Calculated properties

| formula | system | theory | remark | result |
|---|---|---|---|---|
| SiH3-F + H3O⁺(aq) (acid hydrolysis, Si–F cleavage) | 3 further explicit waters, etchant at 1 mol/L, associative path | LC-ωPBE-D3(BJ)/SMD//B3LYP-D4 | this method missed its lab check; no saddle was found, so a constrained structure stands in for it; probably too high, as the hydronium must stay beside the bond | ΔG‡(TS1) vs. separated reactants (Si–O formation, 25 °C) 52.0 kJ/mol |
| the aqueous oxidation of the Si-Si bond of SiH2(OH)-Si(OH)3 (a cluster model of silicon) by H2O2 | 3 further explicit waters, etchant at 1 mol/L, multistep oxidation | r2SCAN-D4/SMD//B3LYP-D4 | this method missed its lab check; in ωB97M-V/SMD it lies below a neighboring minimum, so is no barrier from that side | free energy of activation from the separated reactants to the first transition state at 25 °C (Si–O bond formation with 2 hydrogen transfers) 53.6 kJ/mol |
| the aqueous cleavage of the Si-H bond of Si(OH)F2-H by F⁻ | 3 further explicit waters, etchant at 1 mol/L, associative path | DLPNO-CCSD(T)/CBS//B3LYP-D4 plus ωB97M-V/SMD solvation | this method missed its lab check; no saddle was found, so a constrained structure stands in for it | ΔG‡(TS1) vs. separated reactants (Si–F formation, 25 °C) 24.3 kJ/mol |
| the aqueous cleavage of the Si-H bond of SiF3-H by HF | 3 further explicit waters, etchant at 1 mol/L, associative path | ωB97M-V/SMD//B3LYP-D4 | this method missed its lab check; in ωB97M-V/SMD it lies below a neighboring minimum, so is no barrier from that side | free energy of activation from the separated reactants to the first transition state at 25 °C (Si–F bond formation with 2 hydrogen transfers) 26.1 kJ/mol |
| hydrolytic cleavage of the germanium–silicon bond of the SiGe model compound GeF3-SiH3 by H2O in an aqueous medium | 3 further explicit waters, in pure water, associative path | ωB97M-V/SMD//B3LYP-D4 | this method missed its lab check; no saddle was found, so a constrained structure stands in for it | ΔG‡(TS1) vs. separated reactants (Ge–O formation, 25 °C) 15.5 kJ/mol |
| aqueous Ge(GeH3)F2–H + F⁻ reaction (Ge–H scission, cluster model of germanium) | 3 further explicit waters, etchant at 1 mol/L, associative path | ωB97M-V/C-PCM//B3LYP-D4 | this method missed its lab check; no saddle was found, so a constrained structure stands in for it; in ωB97M-V/SMD it lies below a neighboring minimum, so is no barrier from that side | ΔG‡(TS1) vs. separated reactants (Ge–F formation, 25 °C) 38.1 kJ/mol |
| reaction of the F⁻ anion with GeF3–SnH3 (model compound for GeSn) that cleaves the Ge–Sn linkage in water | 3 further explicit waters, etchant at 1 mol/L, associative path | PBE0-D3(BJ)/SMD//B3LYP-D4 | this method missed its lab check; no saddle was found, so a constrained structure stands in for it; in ωB97M-V/SMD it lies below a neighboring minimum, so is no barrier from that side | ΔG‡(TS1) vs. separated reactants (Ge–F formation, 25 °C) 34.7 kJ/mol |
| combined attack of H3PO4 and H3O⁺ on Si(OH)3-OH with Si–O bond breaking in aqueous medium | 3 further explicit waters, etchant at 1 mol/L, its parts already together, associative path | r2SCAN-D4/SMD//B3LYP-D4 | this method missed its lab check; in ωB97M-V/SMD it lies below a neighboring minimum, so is no barrier from that side | ΔG‡(TS1) vs. separated reactants (Si–O formation, 25 °C) 40.8 kJ/mol |